* PdAuPb [Pnma]: r²SCAN energy of formation -0.18 eV per atom
* triclinic RbLiBe2Cl6 [P1]: PBE energy of formation -1.68 eV per atom
* ThSi2-type BaGe2 [I41/amd]: r²SCAN energy of formation -0.58 eV per atom
* tetragonal BaAgSb2 [P4/nmm]: r²SCAN energy of formation -0.62 eV per atom